{"formula": "P21/m TiS3(001) on P21/c NdSe2(100)", "xc": "r²SCAN+rVV10 with HSE06 band edges", "remark": "4f levels left out", "band offset VBM(TiS3) − VBM(NdSe2) [eV]": -0.595, "band offset CBM(TiS3) − CBM(NdSe2) [eV]": 0.0470}
{"formula": "Fm-3m Ag(100) on P42/mnm MgTa2O6(100)", "xc": "r²SCAN+rVV10", "shortest film–substrate distance [Å]": 2.34, "potential step due to the interface dipole [eV]": -0.574}
{"formula": "RbLuS2 (10-14) with a FeCo (110) overlayer", "xc": "r²SCAN+rVV10", "shortest film–substrate distance [Å]": 2.39, "potential step due to the interface dipole [eV]": 2.37}
{"formula": "cubic C (111)/Rb2TeCl6 (111) heterointerface, lattice match 3", "xc": "r²SCAN+rVV10 with HSE06 band edges", "band offset VBM(C) − VBM(Rb2TeCl6) [eV]": 0.0907, "band offset CBM(C) − CBM(Rb2TeCl6) [eV]": 2.32}
{"formula": "BeTe", "sg": "F-43m", "xc": "r²SCAN", "net spin moment [μB/atom]": 0.0}
{"formula": "AgCuS (010)/GaAs (100) heterointerface", "xc": "r²SCAN+rVV10 with HSE06 band edges", "band offset VBM(AgCuS) − VBM(GaAs) [eV]": -0.394, "band offset CBM(AgCuS) − CBM(GaAs) [eV]": -0.572}
{"formula": "KCaAl2F9", "sg": "C222_1, orthorhombic", "xc": "r²SCAN", "B0 [GPa]": 48}
{"formula": "TiN(001) on Ta2O5(100) (B-type pentoxide structure)", "xc": "r²SCAN+rVV10", "metal–substrate distance [Å]": 2.07}